Calculated properties

formula	symmetry	case	theory	result
HfZrN2	P-6m2	W substituting for Hf, 1 in 9	rMS-RPBEl	N(E) within ~0.4 eV of EF 0.274 states/eV per atom
BaNiSi2	P21/m	-	DFT-PBEsol	volume 19.6 Å^3/atom